DFT results

According to a mean-field microkinetic model on optB88-vdW//rev-vdW-DF2 (worse than guessing on published processes), the Ru(cymene)(chd)/H2 thermal ALD process for Ru on Ru(0001) (doses: 10 Pa for 2 s then 100 Pa for 10 s, with 5 s purges, chd: 1,3-cyclohexadiene, cymene: p-cymene) (remark: this model missed its lab check; the model has no sink for the precursor's carbon, so any that stays limits growth; self-limited growth, with solid C favoured) has a net Ru GPC at 400 °C of 0.23 atoms/nm².